First-principles data

formula  symmetry  case  method  remark  computed band gap Eg [eV]
Ag2ZnSnS4  Ama2  -  WC  doubtful: the gap is so narrow that the bands may be crossed or inverted  0.04
Fe2Co7Pt3  Cm  -  HSE  -  0.00
Ba₂HfSTe₂Se  Immm  +1.6% (010) biaxial strain  HSE  -  0.88
PdNiIn4  P4/mmm  -  r²SCAN  -  0.00